DFT results

MgNbCo2 in P4/mmm, (110) surface, 8.6 Å film / r²SCAN / density of states within about 0.2 eV of the Fermi energy 0.723 states/eV per atom / spin polarization near the Fermi level -12.03 % / maximum local spin moment 1.127 Bohr magnetons